DFT results

According to DFT (PBEsol), Si randomly substituted for Ca in rhombohedral calcium disilicide in R-3m, no. 166 (Ca-site fraction 18%, overall site fraction 6.1/100) (remark: many defects may have changed form on relaxing; not fully relaxed) has a typical d_NN(Ca–Ca) of 3.77 Å, a typical distance d(Ca–Si) to the closest Si atom of 2.92 Å and a typical d_NN(Si–Si) of 2.38 Å.